- a single Mo adatom on Cu(111) with In in a quarter of its top layer: r2SCAN+rVV10 (remark: functionals disagree on its spin; the added element's arrangement is assumed) shortest distance to an Cu atom at the most stable adsorption site 2.59 Å, Δz from the clean surface's topmost atom, at the most stable binding site 1.28 Å, net atomic charge from Bader analysis at the most stable site 0.34 e, unsigned Hirshfeld spin moment of the adatom in its ground-state adsorption site 3.69 μB